## Sc6AsS5 in C2/m
r²SCAN results
volume: 18 Å³ per atom

## Fe$_2$Pd$_5$ in C2/c
r²SCAN results
density: 10.61 g/cm³
energy above competing phases: 32 meV/atom
cohesive energy: 4.39 eV/atom
states at Fermi level: 0.62 per eV per atom